At the r2SCAN+rVV10 level, SnLi2Cl6 in P-31m, No. 162 shows a CBM effective mass of 0.89 mₑ. At the r2SCAN+U+rVV10 level, Fe3O16P2 in P-1, No. 2 shows an avg. Bader vol. (Fe) of 10.8 Å^3, an avg. Bader vol. (P) of 2.8 Å^3 and an avg. Bader vol. (O) of 15.4 Å^3. At the r2SCAN meta-GGA level, Cu3ErBa2O6 in P4/mmm, No. 123 shows a stiffness coefficient c11 of 244 GPa, a stiffness coefficient c12 of 114 GPa, a stiffness coefficient c13 of 53.5 GPa, a stiffness coefficient c33 of 119 GPa, a stiffness coefficient c44 of 27.3 GPa and a stiffness coefficient c66 of 89.0 GPa. According to r2SCAN meta-GGA, W3Ta4Ti2 in P-3m1, No. 164 has an EFG tensor eigenvalue V_zz for Ti of -0.60 ×10²¹ V/m², a η of the EFG at Ti of 0.00, an absolute value of eQV_zz/h at the titanium nucleus of 3.61 MHz and a highest NQR transition frequency for Ti of 0.774 MHz. At the r2SCAN+rVV10 level, ThLiRbTe3 in Cmcm, No. 63 shows a CBM effective mass of 0.75 mₑ. According to r2SCAN meta-GGA, ThRhH4 in P21/m has a volume of 10.1 Å^3/atom. According to r2SCAN meta-GGA, the 197Au Mössbauer spectrum of L12 Ag3Au in Pm-3m has a nuclear quadrupole splitting of Au of 0.00 mm/s. According to r2SCAN meta-GGA, Mn9Ta2Hf in R-3m, No. 166 has an absolute value of eQV_zz/h at the tantalum nucleus of 245 MHz and a highest NQR transition frequency for Ta of 49.6 MHz. According to r2SCAN+U, PdMnY2O6 in P21/c, No. 14 has a volume of 11.5 Å^3/atom. At the r2SCAN+rVV10 level, BaYAuTe2Se in Cmcm shows a m*_DOS (electrons) of 0.73 mₑ, an effective density of states for electrons at T = 300 K of 1.6e+19 cm⁻³, an energy difference between the first and second conduction bands of 0.17 eV, a hole effective mass m_p* of 0.39 mₑ, a valence-band density-of-states effective mass of 0.46 mₑ and an effective density of states in the valence band at 300 K of 7.9e+18 cm⁻³. According to r2SCAN meta-GGA, In3Ca4Si in Pmm2, No. 25 has an optical absorption per unit volume of a small spherical particle in water between 400 and 700 nm of 23 μm²/μm³ and an optical absorption per unit volume of a small spherical particle in water between 700 and 1350 nm of 6.3 μm²/μm³. At the r2SCAN meta-GGA level, GaPt3Pd2 in C2/m, No. 12 shows an ε_1 at 633 nm of -14 and an imaginary part of the dielectric constant at a wavelength of 633 nm of 22. At the r2SCAN meta-GGA level, TcO5S in C2/c, No. 15 shows a convex hull distance ΔE_hull of 0.0 meV/atom, an E_coh of 4.79 eV/atom and a mass density of 4.06 g/cm³. At the r2SCAN meta-GGA level, Au3Nb13 in Amm2, No. 38 shows a Nb 4d partial density of states at the Fermi level per eV per Nb atom of 0.75 and an Au 5d partial density of states at the Fermi level per eV per Au atom of 0.14. According to r2SCAN meta-GGA, Rb3In3SnO8 in R-3m has a r2SCAN gap without SOC of 2.80 eV. At the r2SCAN shifted to the HSE06 gap level, yttrium selenite in P63/m, No. 176 shows a long-wavelength limit of the optical refractive index n_∞ of 1.70, an ε_inf of 2.90, a n at 589 nm of 1.73, a static electronic birefringence of 0.077, a refractive-index anisotropy at 589 nm of 0.081 and an Abbe number of 41. At the r2SCAN meta-GGA level, FeCuAl2 in P4/mmm shows a bulk resistivity times mean free path along the axis where the product is largest of 36.9 ×10⁻¹⁶ Ω m². At the r2SCAN meta-GGA level, Al4Co3 in R-3m, No. 166 shows an avg. Bader vol. (Co) of 19.2 Å^3 and an avg. Bader vol. (Al) of 7.1 Å^3. At the r2SCAN+U shifted to the HSE06 gap level, delafossite silver cobalt oxide in R-3m, No. 166 shows a long-wavelength limit of the optical refractive index n_∞ of 2.67, an ε_inf of 7.13, a n at 589 nm of 2.86, a static electronic birefringence of 0.127, a refractive-index anisotropy at 589 nm of 0.150 and an Abbe number of 11. At the r2SCAN meta-GGA level, Ga2NiCo in P4/mmm, No. 123 shows a magnetisation μ_0M of 0.28 T and a spin polarization at the Fermi level of 19 %. At the r2SCAN meta-GGA level, Fe3Co in Cmmm shows a volume of 11.5 Å^3/atom. At the r2SCAN+rVV10 level, CsYSiS4 in P21 shows a m_e*[010] of 0.87 mₑ, an effective mass of electrons at an angle of 9° to the normal of the (100) plane of 1.2 mₑ and a conduction-band effective mass at 9° from the c axis of 8.7 mₑ. At the HSE06 hybrid DFT level, InHgPSe in R3m, No. 160 shows a calculated bandgap energy of 0.64 eV. At the r2SCAN meta-GGA level, SnAu2Pd5 in I4/mmm, No. 139 shows a bulk resistivity times mean free path along the axis where the product is largest of 31.9 ×10⁻¹⁶ Ω m².